First-principles data

Task: estimate the GLLB-SC result for Ba2NF (P-3m1, #164) (biaxial ε∥ = +1.5%, (0001) plane) (remark: doubtful).
Answer: hole effective mass mh* harmonically averaged over directions 3.513 m0

Task: estimate the GGA-PBE result for Al2MgO4 (R3m, #160) ((0001) biaxial strain, ε∥ = -1.5%, ε⊥ = 0).
Answer: hole effective mass mh* harmonically averaged over directions 1.642 m0, strain energy 6.913 meV/atom and direction-averaged in-plane stress σip (positive for tension) -7.425 GPa

Q: What does GGA-PBE give for CdPbS2 (P3m1, #156) (pressurized to 4 GPa) (remark: doubtful)?
A: The hole effective mass mh* harmonically averaged over directions is 0.725 m0.

Task: estimate the GGA-PBE result for LuSiGeNbO8 (I-4m2, #119) (constrained to the LaSiGeNbO8 lattice).
Answer: hole effective mass mh* harmonically averaged over directions 3.102 m0